Computed values

Crystal & Symmetry & System & Method & Remark & Result \\
\hline
PtSn$_2$VS$_8$ & Cm & - & r2SCAN+D3(BJ) & - & E$_{form}$ -0.65 eV/atom \\
TiTa5Al2C4 & P-3m1 & - & PET-MAD-S 1.6 (machine-learned potential) & - & elastic stiffness coefficient c$_{44}$ 141.6 GPa; Voigt-Reuss-Hill Poisson ratio ν$_{VRH}$ 0.215 \\
Bi$_2$FeZr$_3$Hf$_3$ & P$\bar{6}$2m & - & PBEsol & - & N(E) within ~0.4 eV of E$_F$ 0.911 states/eV per atom; G$_{VRH}$ 62.63 GPa; Young's modulus E in the Hill approximation 159.4 GPa; elastic stiffness coefficient c$_{11}$ 193.5 GPa; elastic stiffness coefficient c$_{12}$ 91.46 GPa; elastic stiffness coefficient c$_{13}$ 76.35 GPa \\
SnSrO$_3$ & R$\bar{3}$c & Ag substitutional on Sr (AgSr), 25% Ag doping & DD-PBE0 & - & total spin magnetic moment of the cell 1 μ_B \\
Sr2MgZn & - & (110) film, about 14 Å thick (on the ordered crystal's own axes) & PBEsol & - & work function φ 2.78 eV \\
Ga$_3$CuSc$_2$ & P3m1 & - & r2SCAN & - & N(E) within ~0.2 eV of E$_F$ 0.196 states/eV per atom \\
W2S3Se & Pc & sheet, 2 layers & HSE06+D3 & - & ⟨d$_{NN}$⟩ 2.410 Å; vertical height h between the lowest and highest atoms 9.700 Å; average layer spacing d$_{avg}$ 6.428 Å \\
In$_8$Te$_2$Se$_3$S$_3$ & - & N substitutional on Se (NSe) (site 3 of 3) in a sheet, sublattice concentration 1/6 & r2SCAN+rVV10 & doubtful & valence band maximum below the vacuum level 5.59 eV \\